Simulation summary

Compound & Space group & System & Method & e²qQ/h for ⁶⁹Ga [MHz] & Spin-up minus spin-down electron count in the atom's Voronoi cell [electrons] \\
\hline
wurtzite gallium nitride & P6$_{3}$mc & Mn–Be complex (Mn$_{Ga}$–Be$_{i}$), charge +1, spin 5/2, about Cs symmetry, nucleus: Ga with 4 N at 1.91 to 1.97 Å, 3.21 Å from the atom with the most spin & r2SCAN on HSE06 geometries & 7.45 & 0.011 \\
beta-gallium oxide & - & Ga-site Mn (Mn$_{Ga}$), charge -1, spin 5/2, on the Ga site with 6 O at a mean 2.00 Å, about Cs symmetry, nucleus: Ga with 4 O at 1.80 to 1.87 Å, 3.37 Å from the atom with the most spin, mean of 2 alike & DD-PBE0 on HSE06 geometries & 20.8 & 0.005 \\